Computed values

| Compound | Symmetry | System | Functional | Remark | Result |
|---|---|---|---|---|---|
| α-quartz SiO2 | P3221 | Al on Si's site next to C on Si's site, in its lowest form at each charge | HSE06 | the supercell may bias an open shell's anisotropy; not checked against measurements | algebraically smallest eigenvalue of P_ij, the elastic dipole tensor, in the 0 charge state (positive if the crystal expands) -5.3 eV; intermediate principal elastic dipole component, charge 0 (sign convention: positive = expansive) -2.6 eV; maximum eigenvalue of the elastic dipole tensor P_ij for q = 0 (positive = expansive) 7.8 eV |
| monoclinic hafnium oxide | P21/c | zirconium-lutetium pair (Zr_Hf–Lu_Hf), charge +1, spin 1, about C1 symmetry, nucleus: O with 2 Hf at 2.12 to 2.13 Å, 1 Zr at 2.17 Å and 1 O at 2.34 Å, 5.04 Å from the atom with the most spin | PBEsol on HSE06 geometries | - | ¹⁷O hyperfine coupling (A_xx + A_yy + A_zz)/3 -15.1 MHz; anisotropic part b of the ¹⁷O hyperfine interaction (A∥ = a_iso + 2b) -27.2 MHz; nuclear quadrupole coupling constant of ¹⁷O -5.36 MHz; Voronoi spin population of the atom 0.358 electrons |